Within PBE+D3, wurtzite silicon carbide (from an initial WZ structure) is found to have a formation energy of -0.29 eV/atom. As measured, SiC (phase not stated) has a formation enthalpy of -65.3 kJ/mol (298 K, marked uncertain). Within PBE+D3(BJ), TiSSe (space group P3m1, No. 156) is found to have a formation energy of -1.28 eV/atom.